DFT results

| compound | system | method | remark | result |
|---|---|---|---|---|
| O vacancy with added F near the interface of Al2O3 on GaN(0001) | Al2O3/GaN interface #1 (Ga-polar, (0001)), 0.8 Å on the amorphous Al2O3 side | HISS | one site in one model; shallow levels aren't counted | stable charge state across the GaN band gap 1 e |
| amorphous TiO2 with 4.1 OH per 100 Å² of surface | reaction OH* + BuPO3H2 → O2P(OH)Bu* + H2O (BuPO3H2 = butylphosphonic acid), 1.46 nm² supercell, gas pressure 10 Pa | transition-state theory on r²SCAN+rVV10 | this method missed its lab check on sticking probabilities; an upper limit; no saddle was found; one patch of a glass that a learned potential made; the path is probably at a poor site; with estimated vibrations | log10 of the reaction probability per surface collision at 250 °C 0.0 |
| SiCl4 adsorbate on an a-Si2N2O slab (areal densities in nm⁻²: NH2 = 1.7, OH = 3.4, NH = 3.4) | adsorbed as the whole molecule, 0.85 per square nanometre | r²SCAN+rVV10 | not checked against measurements; one small patch, and a learned potential made the glass; the surface is metastable, as it has a lower form | adsorption energy (negative if bound) -0.44 eV |
| CHCHCH* on Co/Si-terminated CoSi2(110) | - | r²SCAN+rVV10//rev-vdW-DF2 | the same calculation in rev-vdW-DF2 missed its lab check | ΔE_form (ref. CH4(g) and H2(g)) 2.22 eV |
| SiO2 on the (0001) and (000-1) surfaces of 4H-SiC | O dangling bond (backed by one Si) (charge 0; spin moment 1 μB; 3.3 Å into the amorphous SiO2 from the interface at the Si face (0001) of 4H-SiC; nearest its centre are O at 0.0 Å, Si at 1.7 Å and O at 2.6 Å) in a stack | PBEsol on HSE06 geometries | atoms' shifts narrowly missed their lab check; one small model of the interface | initial-state shift in the 1s binding energy of one oxygen atom caused by the defect centered 3.1 Å away -0.14 eV; initial-state shift in the 2p binding energy of one silicon atom caused by the defect centered 3.2 Å away -0.26 eV; initial-state shift in the 1s binding energy of one oxygen atom caused by the defect centered 3.3 Å away -0.17 eV; initial-state shift in the 1s binding energy of one oxygen atom caused by the defect centered 3.4 Å away -0.15 eV; initial-state shift in the 2p binding energy of one silicon atom caused by the defect centered 3.6 Å away -0.02 eV; initial-state O 1s core-level shift (CLS) in binding energy due to the defect for a single atom at 3.7 Å from its centre (lower in value of 2 inequivalent sites there) -0.13 eV |
| H-passivated GaN(0001) | reaction GaCH3(g) + H* → GaH(CH3)* (insertion in a surface bond) at a surface Ga atom, 0.75 ML H coverage, 1.05 nm² surface cell | RPBE//r²SCAN+rVV10 | not checked against measurements; other bonds change too | ΔE‡_rev 0.98 eV |
| a single Rh adatom at an A step (with a square microfacet), with Ge in every second site of its edge, of Rh(111) | - | PBEsol | the same calculation in r2SCAN+rVV10 missed its lab check on metal adatoms; the adatom is metastable, as it's lower once it enters or rearranges the surface; the added element's arrangement is assumed | ΔE_ads at the bottom of the step, from the free atom (negative for exothermic adsorption) -6.191 eV |
| CH2CHCHNC* → CH2CHCH* + CN* over Ni-terminated δ-Ni2Si (100) (b < a < c) | - | r²SCAN+rVV10//rev-vdW-DF2 | not checked against measurements | reaction energy for separately adsorbed reactants and products -0.22 eV |
| added calcium atom in sp²-hybridized amorphous BN | charge state q = 0, lowest-energy site per supercell, averaged over supercells | r²SCAN+rVV10 on r²SCAN geometries | not checked against measurements; the glass is a bond-switching model; the guest binds to a flaw of the glass in some cells; the glass settled further in some cells | insertion energy relative to bulk Ca -2.63 eV; solution energy relative to a free calcium atom -4.87 eV |
| fluorinated wurtzite ZnO(10-10) with 11.9 F/nm² | reaction Zn* + F* + NH3(g) → Zn(NH2)* + HF(g) at a top Zn atom (originally bonded to 4 F and 1 O), 1.34 nm² supercell | r²SCAN+rVV10 | not checked against measurements; the surface is metastable, as it has a lower form | ligand-uptake reaction energy 0.00 eV |
| CH4 adsorbate on a fluorinated α-Al2O3(0001) slab, 15.3 bridging F atoms/nm² | adsorbed as the whole molecule, 0.73 per square nanometre | r²SCAN+rVV10 | not checked against measurements | adsorption energy (negative if bound) -0.11 eV |
| amorphous In-Ga-Zn oxide (In:Ga:Zn = 2:1:2) | In atom (bonded to 6 O; to 4 O without the defect; 3.13 Å from the defect) at an O vacancy (charge +2; the missing O was bonded to 1 In, 1 Ga and 1 Zn; nearest metals Zn at 2.3 Å, Ga at 2.7 Å, In at 3.0 Å, In at 3.1 Å and Ga at 3.4 Å) | HSE06 on r²SCAN geometries | such values missed their lab check, which had only other elements; a learned potential made the glass | ¹¹⁵In C_Q -209 MHz |
| reaction AlH(Cp)* → Al(Cp)* + H* on Al-terminated Al3Ta(110) | - | harmonic transition-state theory on rev-vdW-DF2 | this method missed its lab check on barriers; the saddle is mainly another motion than the bond's breaking | log10 of the forward rate coefficient in s⁻¹ at 200 °C 7.0; log10 of the forward rate coefficient in s⁻¹ at 300 °C 8.2; log10 of the forward rate coefficient in s⁻¹ at 400 °C 9.0 |
| reaction cyclo[CH2CH2CH2CHCHCH]* → chd* + H* on Ru/Si-terminated CsCl-type RuSi(110) | chd: 1,3-cyclohexadiene | RPBE//rev-vdW-DF2 | - | forward barrier Ea,fwd, referenced to the adsorbed reactant 0.91 eV |
| isolated slab with 5 metal-atom layers built from bulk P42/nmc Hf0.5Zr0.5O2 in the (101) orientation | Miller indices referred to a 3.6 × 3.6 × 5.2 Å cell, alternating Hf and Zr planes, 3 H2O adsorbed per 45 Å² cell on each surface | r²SCAN on r²SCAN+rVV10 geometries | not checked against measurements | polymorph energy of the bulk from which the slab was cut, measured from the monoclinic (P21/c) bulk 114.1 meV per cation |
| amorphous SiO2 with a free OH surface concentration of 1.4 × 10¹⁴ cm⁻² | one impact of a neutral 25 eV Ar atom, incident along the normal, aimed at a point 0.1 Å from the middle of the widest gap between the top atoms, on a line that passes 0.78 Å from O 3.4 Å below the top and 1.48 Å from Si 3.7 Å below the top, slab at 0 K, depths below the host's highest atom, negative above it | r²SCAN molecular dynamics | the total energy wasn't well conserved; one trajectory, not a mean; a learned potential made the glass | E_kin,proj(t = 34.4 fs) 7.74 eV; E_kin,proj(t = 47.3 fs) 3.83 eV; E_kin,proj(t = 137.3 fs) 2.32 eV; E_kin,proj(t = 183.8 fs) 3.84 eV; E_kin,proj(t = 213.8 fs) 3.77 eV; E_kin,proj(t = 258.8 fs) 3.85 eV |